α-alumina (space group R3̄c, rhombohedral), C on the O site neighboring a H interstitial, charge 0, spin 1/2, about C1 symmetry, nucleus: H with 1 C at 1.09 Å and 1 Al at 1.86 Å, part of the defect, 1.09 Å from the atom with the most spin
functional: PBEsol on HSE06 geometries
A_iso(¹H): -18.6 MHz
electron–nuclear dipolar coupling A_dip of ¹H (A∥ = A_iso + 2A_dip): -16.4 MHz
net spin within the atom's Voronoi cell: 0.061 electrons

sinoite (disilicon dinitride oxide), P on the Si site neighboring a H interstitial, charge -1, spin 1/2, about C1 symmetry, nucleus: H with 1 N at 1.03 Å, part of the defect, 2.75 Å from the atom with the most spin
functional: PBEsol on HSE06 geometries
remark: this charge is never the stable one
A_iso(¹H): -0.20 MHz
electron–nuclear dipolar coupling A_dip of ¹H (A∥ = A_iso + 2A_dip): 2.28 MHz
net spin within the atom's Voronoi cell: 0.003 electrons

monoclinic hafnium oxide (space group P2₁/c, monoclinic), Sn on the Hf site neighboring a H interstitial, charge 0, spin 1/2, about C1 symmetry, nucleus: H with 1 O at 0.97 Å and 1 Hf at 2.38 Å, part of the defect, 2.67 Å from the atom with the most spin
functional: PBEsol on HSE06 geometries
remark: this charge is never the stable one
A_iso(¹H): -2.56 MHz
electron–nuclear dipolar coupling A_dip of ¹H (A∥ = A_iso + 2A_dip): 3.22 MHz
net spin within the atom's Voronoi cell: 0.004 electrons

4H-silicon carbide, B on the Si site neighboring a H interstitial, 4H polytype, charge -1, spin 1/2, on the hexagonal site of Si, about C3v symmetry, nucleus: H with 1 C at 1.09 Å, part of the defect, 1.71 Å from the atom with the most spin
functional: r2SCAN on HSE06 geometries
A_iso(¹H): -15.3 MHz
electron–nuclear dipolar coupling A_dip of ¹H (A∥ = A_iso + 2A_dip): 11.5 MHz
net spin within the atom's Voronoi cell: 0.033 electrons

beta-silicon nitride, Ti on the Si site neighboring a H interstitial, charge 0, spin 1/2, about Cs symmetry, nucleus: H with 1 N at 1.03 Å and 1 Ti at 2.32 Å, part of the defect, 2.32 Å from the atom with the most spin
functional: r2SCAN on HSE06 geometries
A_iso(¹H): 4.12 MHz
electron–nuclear dipolar coupling A_dip of ¹H (A∥ = A_iso + 2A_dip): 5.79 MHz
net spin within the atom's Voronoi cell: 0.015 electrons

α-quartz silica, Ge on the Si site neighboring a H interstitial, charge 0, spin 1/2, about C1 symmetry, nucleus: H with 1 O at 0.97 Å, part of the defect, 2.79 Å from the atom with the most spin
functional: r2SCAN on HSE06 geometries
remark: this charge is never the stable one
A_iso(¹H): 0.17 MHz
electron–nuclear dipolar coupling A_dip of ¹H (A∥ = A_iso + 2A_dip): 1.62 MHz
net spin within the atom's Voronoi cell: 0.003 electrons

diamond cubic Si (space group Fd-3m), interstitial H, charge 0, spin 1/2, about D3d symmetry, nucleus: H with 2 Si at 1.62 Å, part of the defect, 1.62 Å from the atom with the most spin
functional: PBEsol on HSE06 geometries
remark: this charge is never the stable one; probably depends on the cell's size
A_iso(¹H): -16.4 MHz
electron–nuclear dipolar coupling A_dip of ¹H (A∥ = A_iso + 2A_dip): 7.34 MHz
net spin within the atom's Voronoi cell: 0.050 electrons

diamond (carbon), C self-interstitial neighboring a H interstitial, charge 0, spin 1/2, about Cs symmetry, nucleus: H with 1 C at 1.01 Å, part of the defect, 1.8 Å from the atom with the most spin
functional: r2SCAN on HSE06 geometries
A_iso(¹H): 5.93 MHz
electron–nuclear dipolar coupling A_dip of ¹H (A∥ = A_iso + 2A_dip): 6.03 MHz
net spin within the atom's Voronoi cell: 0.002 electrons